{"compound": "ordered HgSe₀.₂₅S₀.₇₅", "space_group": "Pm, monoclinic", "method": "r2SCAN+D3(BJ)", "remark": "doubtful: the cell and its end members may not have kept one structure", "formation energy referenced to the Pnma phases of HgS and HgSe [meV atom⁻¹]": 3.802}
{"compound": "ordered HgSe₀.₇₅S₀.₂₅", "space_group": "Pm, monoclinic", "method": "HSE06+D3(BJ)", "remark": "doubtful: it includes the strain energy of another functional's geometry", "formation energy referenced to the Pnma phases of HgS and HgSe [meV atom⁻¹]": 3.844}